Computed values

According to BEEF-vdW, NbC [P-6m2] has a N(E) within ~0.2 eV of E_F of 0.852 states/eV per atom and a mean magnitude of the group velocity on the Fermi surface of 3.508 10⁵ m/s. At the DFT (LDA) level, LiNi3C [Pm-3m] shows a N(E) within ~0.2 eV of E_F of 1.035 states/eV per atom and a maximum local spin moment of 0.003 μB.